First-principles data

Calculations on MgIn2Cl6 (R3) with r2SCAN+rVV10 yield a formation energy from the elements of -1.53 eV/atom.

With DFT-r2SCAN, we obtain for NaCd14In (Amm2) a formation energy from the elements of -0.01 eV/atom.

Calculations on CsSn2Br5 (I4/mcm) with r2SCAN+rVV10 yield a formation energy from the elements of -1.18 eV/atom.

With r2SCAN+U, we obtain for SnV3O8 (P1) a formation energy from the elements of -2.31 eV/atom.

Calculations on W4MoReO16F2 (C2/m) with DFT-r2SCAN yield a formation energy from the elements of -2.27 eV/atom.

With r2SCAN+U, we obtain for Cu2Pd3O8 (C2/m) a formation energy from the elements of -0.60 eV/atom.

With DFT-r2SCAN, we obtain for Si2O(O2)3 (R-3m) a formation energy from the elements of -1.38 eV/atom.

Calculations on TeSeO4 (P4_2/n) with r2SCAN+D4 yield a formation energy from the elements of -0.94 eV/atom.

Calculations on Hf3Pt3Sb4 (I-43d) with DFT-r2SCAN yield a formation energy from the elements of -0.79 eV/atom.

With r2SCAN+U, we obtain for Mg7NiO8 (R-3m) a formation energy from the elements of -2.82 eV/atom.

With DFT-r2SCAN, we obtain for Ca2Ti3O8 (C2/m) a formation energy from the elements of -3.43 eV/atom.

With DFT-r2SCAN, we obtain for Mg4CuAg3Sb4 (I-4c2) a formation energy from the elements of -0.26 eV/atom.

With DFT-r2SCAN, we obtain for Be2GeSiN4 (P2_1) a formation energy from the elements of -1.08 eV/atom.

Calculations on BiSc4Si2O4 (I4/mmm) with DFT-r2SCAN yield a formation energy from the elements of -2.46 eV/atom.

Calculations on beta-Li2TiO3 (C2/c) with r2SCAN+U yield a formation energy from the elements of -2.88 eV/atom. In experiments on Li2TiO3 (C2/c), the formation enthalpy is -1670.7 kJ/mol (298.15 K).

With DFT-r2SCAN, we obtain for Ca2YC6 (C2/m) a formation energy from the elements of -0.22 eV/atom.

With DFT-r2SCAN, we obtain for beryllium silicate (I-42m) a formation energy from the elements of -2.90 eV/atom. In experiments on Be2SiO4 (R-3), the formation enthalpy is -2145.6 kJ/mol (298 K).

Calculations on Cu3MoO6 (P1) with r2SCAN+U yield a formation energy from the elements of -1.17 eV/atom.

Calculations on YMg4Al7C8 (P3m1) with DFT-HSE06 yield a formation energy from the elements of -0.14 eV/atom.

Calculations on Ga3AsS3 (Pmm2) with DFT-r2SCAN yield a formation energy from the elements of -0.69 eV/atom.

Calculations on Ba2Hf7O16 (R-3) with DFT-r2SCAN yield a formation energy from the elements of -3.70 eV/atom.

Calculations on yttrium(III) telluride (P2/m) with rev-vdW-DF2 yield a formation energy from the elements of -1.40 eV/atom.

Calculations on tantalum carbide (P6_3/mmc) with DFT-PBEsol yield a formation energy from the elements of -0.62 eV/atom. Experiment gives TaC (Fm-3m) a formation enthalpy of -142 kJ/mol, or -0.736 eV/atom (298 K).

Calculations on Nb3W (Fm-3m) with DFT-r2SCAN yield a formation energy from the elements of -0.02 eV/atom.

Calculations on Cu3O4 (P2_1/c) with r2SCAN+U yield a formation energy from the elements of -0.62 eV/atom.

Calculations on LiGe2Br5 (Imm2) with r2SCAN+rVV10 yield a formation energy from the elements of -0.84 eV/atom.

With DFT-r2SCAN, we obtain for SrCeHf2O7 (Imma) a formation energy from the elements of -3.66 eV/atom.

With DFT-HSE06, we obtain for AlZrO2N (P63/mmc) a formation energy from the elements of -2.38 eV/atom.

Calculations on tin arsenide (C2/m) with DFT-HSE06 yield a formation energy from the elements of -0.06 eV/atom.

With DFT-r2SCAN, we obtain for NaAuSn2Cl6 (Pa-3) a formation energy from the elements of -1.18 eV/atom.

With DFT-r2SCAN, we obtain for Li3CuZn2Ge2 (P-4m2) a formation energy from the elements of -0.22 eV/atom.

Calculations on ScAl3(BO3)4 (R32) with r2SCAN+rVV10 yield a formation energy from the elements of -3.08 eV/atom.